[hybrid DFT (HSE06)] monoclinic BiSr₃Ba₃Sb₂Cl₃ (#8) (remark: doubtful): electron effective mass = 0.45 mₑ
[MS-PBEl] rhombohedral Al₃GaBAs₅ (#160): electron effective mass = 0.13 mₑ
[r2SCAN+D3(BJ)] monoclinic Cu₄Sb₄SeS₃Te₄ (#6): electron effective mass = 0.11 mₑ
[HISS] tetragonal Ag₃SbO₄ (#91): electron effective mass = 0.37 mₑ
[OFR2] tetragonal SnZnCs₂Te₄ (#121): electron effective mass = 0.46 mₑ
[r2SCAN+SOC] orthorhombic Sn₂CaTe₃ (#71): electron effective mass = 0.12 mₑ
[DFT (PBEsol)] tetragonal SnMgN₂ (#122): electron effective mass = 0.13 mₑ
[DFT (PBEsol)] triclinic OsMo₂Te₄ (#2) (remark: doubtful: the gap is so narrow that the bands may be inverted): electron effective mass = 0.64 mₑ